First-principles data

1. RbSmSe2 in R-3m, rhombohedral, carriers: both: PBEsol, with HSE06's band energies electron mobility from full matrix elements, along the best axis 40 cm²/(V s), electron mobility in the basal plane, where the crystal is tetragonal, trigonal or hexagonal 40 cm²/(V s), electron mobility along c, where the crystal is tetragonal, trigonal or hexagonal 31 cm²/(V s), weighted electron mobility, the mobility times the density-of-states mass to the power 3/2 54 cm²/(V s), momentum relaxation time of electrons 11 fs, size of the Seebeck coefficient with 10¹⁸ electrons per cm³, by that model 500 μV/K
2. SrZn2P2 in P-3m1, carriers: both: PBEsol, with HSE06's band energies electron mobility from full matrix elements, along the best axis 180 cm²/(V s), electron mobility in the basal plane, where the crystal is tetragonal, trigonal or hexagonal 180 cm²/(V s), electron mobility along c, where the crystal is tetragonal, trigonal or hexagonal 38 cm²/(V s), weighted electron mobility, the mobility times the density-of-states mass to the power 3/2 170 cm²/(V s), momentum relaxation time of electrons 25 fs, size of the Seebeck coefficient with 10¹⁸ electrons per cm³, by that model 470 μV/K
3. MgCd2P2 in P-3m1, trigonal, carriers: electrons: PBEsol, with HSE06's band energies electron mobility from full matrix elements, along the best axis 400 cm²/(V s), electron mobility in the basal plane, where the crystal is tetragonal, trigonal or hexagonal 380 cm²/(V s), electron mobility along c, where the crystal is tetragonal, trigonal or hexagonal 400 cm²/(V s), weighted electron mobility, the mobility times the density-of-states mass to the power 3/2 270 cm²/(V s), momentum relaxation time of electrons 50 fs, size of the Seebeck coefficient with 10¹⁸ electrons per cm³, by that model 410 μV/K
4. Mg6SbPN2 in P4/mmm, carriers: electrons: PBEsol, with HSE06's band energies electron mobility from full matrix elements, along the best axis 280 cm²/(V s), electron mobility in the basal plane, where the crystal is tetragonal, trigonal or hexagonal 280 cm²/(V s), electron mobility along c, where the crystal is tetragonal, trigonal or hexagonal 270 cm²/(V s), weighted electron mobility, the mobility times the density-of-states mass to the power 3/2 88 cm²/(V s), momentum relaxation time of electrons 44 fs, size of the Seebeck coefficient with 10¹⁸ electrons per cm³, by that model 410 μV/K
5. CaMg2Sb2 in P-3m1, trigonal, carriers: electrons: PBEsol, with HSE06's band energies electron mobility from full matrix elements, along the best axis 200 cm²/(V s), electron mobility in the basal plane, where the crystal is tetragonal, trigonal or hexagonal 200 cm²/(V s), electron mobility along c, where the crystal is tetragonal, trigonal or hexagonal 67 cm²/(V s), weighted electron mobility, the mobility times the density-of-states mass to the power 3/2 150 cm²/(V s), momentum relaxation time of electrons 27 fs, size of the Seebeck coefficient with 10¹⁸ electrons per cm³, by that model 460 μV/K
6. Pb2TeI2 in P-3m1, trigonal, carriers: electrons: PBEsol, with HSE06's band energies electron mobility from full matrix elements, along the best axis 170 cm²/(V s), electron mobility in the basal plane 170 cm²/(V s), electron mobility along c, where the crystal is tetragonal, trigonal or hexagonal 18 cm²/(V s), weighted electron mobility, the mobility times the density-of-states mass to the power 3/2 26 cm²/(V s), momentum relaxation time of electrons 15 fs, size of the Seebeck coefficient with 10¹⁸ electrons per cm³, by that model 360 μV/K
7. CsRbAu2 in Fm-3m, cubic, carriers: electrons: PBEsol, with HSE06's band energies electron mobility from full matrix elements, along the best axis 120 cm²/(V s), weighted electron mobility, the mobility times the density-of-states mass to the power 3/2 56 cm²/(V s), momentum relaxation time of electrons 17 fs, size of the Seebeck coefficient with 10¹⁸ electrons per cm³, by that model 430 μV/K, acoustic phonons' share of the electrons' resistance 0.0 %, electrons' density-of-states mass on HSE06's bands 0.62 mₑ
8. chalcopyrite CuBS2, carriers: electrons: PBEsol, with HSE06's band energies electron mobility from full matrix elements, along the best axis 940 cm²/(V s), electron mobility in the basal plane, where the crystal is tetragonal, trigonal or hexagonal 940 cm²/(V s), electron mobility along c 530 cm²/(V s), weighted electron mobility, the mobility times the density-of-states mass to the power 3/2 230 cm²/(V s), momentum relaxation time of electrons 200 fs, size of the Seebeck coefficient with 10¹⁸ electrons per cm³, by that model 340 μV/K